{"compound": "Pt2ZnSi2", "space_group": "P-3m1", "system": "at 8 GPa", "method": "PET-MAD-S 1.6 (machine-learned potential)", "cell volume per atom [A^3/atom]": 14.8}
{"compound": "In6BAsP2Sb4", "space_group": "Cm", "method": "SOGGA", "cell volume per atom [A^3/atom]": 27.5}
{"compound": "TiTaMoIr", "space_group": "F-43m", "method": "PET-OMat-S (machine-learned potential)", "cell volume per atom [A^3/atom]": 15.9}
{"compound": "copper(I) dicyanamide", "space_group": "Pnma", "method": "r²SCAN", "cell volume per atom [A^3/atom]": 13.6}
{"compound": "W5Co", "space_group": "Cmmm", "system": "-0.75% uniaxial strain along [100]", "method": "EAM (force field)", "cell volume per atom [A^3/atom]": 15.4}
{"compound": "NbWCN", "space_group": "P3m1", "system": "at 12 GPa", "method": "LAK", "cell volume per atom [A^3/atom]": 10.7}
{"compound": "Sr4In2Zn6Sn3Ge5", "space_group": "Fmm2", "system": "-1.5% biaxial strain in the (001) plane", "method": "r²SCAN", "cell volume per atom [A^3/atom]": 22.6}
{"compound": "K2TaBr6", "space_group": "Fm-3m", "system": "+2.4% uniaxial strain along [110]", "method": "GGA-PBEsol", "cell volume per atom [A^3/atom]": 31.0}
{"compound": "Ca2Au4Zn3Ga", "space_group": "P-4m2", "system": "-3% uniaxial strain along [110]", "method": "GGA-PBEsol", "cell volume per atom [A^3/atom]": 19.4}
{"compound": "Zn5HgS4Se2", "space_group": "P3m1", "method": "GGA-PBEsol", "cell volume per atom [A^3/atom]": 21.3}
{"compound": "SbB3N4", "space_group": "Amm2", "method": "PET-OMat-S (machine-learned potential)", "cell volume per atom [A^3/atom]": 13.4}
{"compound": "BaAg2ZnSb", "space_group": "Imm2", "method": "HSE", "cell volume per atom [A^3/atom]": 25.5}